First-principles data

formula  method  valence band offset E<sub>v</sub>(SrZn<sub>2</sub>P<sub>2</sub>) − E<sub>v</sub>(Mg<sub>2</sub>Si) [eV]  conduction band offset E<sub>c</sub>(SrZn<sub>2</sub>P<sub>2</sub>) − E<sub>c</sub>(Mg<sub>2</sub>Si) [eV]
P-3m1 SrZn2P2(0001) on Fm-3m Mg2Si(111)  r²SCAN+rVV10 with HSE06 band edges  -0.30  0.61